{"compound": "Na₂YInO₄", "space_group": "P2/m, no. 10", "method": "r²SCANh", "calculated lowest direct band-gap energy E_dir [eV]": 4.180}
{"compound": "In₃NAs₂", "space_group": "P3m1, no. 156", "method": "r2SCAN", "density of electronic states g(E) within roughly 0.2 eV on either side of the Fermi level [states/eV per atom]": 0.108}
{"compound": "Ta₅Mo₂", "space_group": "R3̄m, no. 166", "method": "HSE06", "cell volume per atom [Å^3/atom]": 17}
{"compound": "Mg5CdTe6", "space_group": "Pm", "method": "MACE-MPA-0 (machine-learned potential)", "formation enthalpy [eV/atom]": -0.8}
{"compound": "Ba₂LaAgF₈", "space_group": "I4/mmm, no. 139", "method": "PET-MAD-S 1.6 (machine-learned potential)", "cell volume per atom [Å^3/atom]": 18}
{"compound": "Ba2CaB2O6", "space_group": "R-3m", "method": "PBEsol", "formation enthalpy [eV/atom]": -2.9}
{"compound": "SrIrZn2", "space_group": "R3m", "system": "-1.5% biaxial strain in the (0001) plane", "method": "HSE06", "density of electronic states g(E) within roughly 0.2 eV on either side of the Fermi level [states/eV per atom]": 0.318, "mean Fermi velocity ⟨v_F⟩ [10⁵ m/s]": 5.423, "elastic strain energy [meV atom⁻¹]": 6.925, "average in-plane stress (tensile positive) [GPa]": -3.300}
{"compound": "MnTe", "space_group": "Cmc21", "system": "+2.4% uniaxial strain along [100], other dimensions held", "measured": "unstrained MnTe (NiAs type, P63/mmc): ordered moment = 5 μB (for Mn)", "method": "PBEsol+SOC", "largest local magnetic moment (spin contribution) [Bohr magnetons]": 4.061, "maximum on-site orbital magnetic moment (absolute value) [Bohr magnetons]": 0.035}
{"compound": "NaLiZnO2", "space_group": "P3m1", "method": "DSH", "calculated band-gap energy [eV]": 4.9}
{"compound": "Zr2Pd2LiAg", "space_group": "Amm2", "method": "r²SCAN+D3(BJ)-ATM", "density of electronic states g(E) within roughly 0.2 eV on either side of the Fermi level [states/eV per atom]": 0.441}
{"compound": "W₂CuPd₃", "space_group": "Pmm2, no. 25", "method": "HISS", "cell volume per atom [Å^3/atom]": 14}
{"compound": "Zr2TiAu", "space_group": "P4/mmm", "system": "-0.8% biaxial strain in the (100) plane", "method": "PET-OMat-S (machine-learned potential)", "minimum optical phonon frequency ω_min at the Γ point (imaginary modes negative) [cm^-1]": 87.49}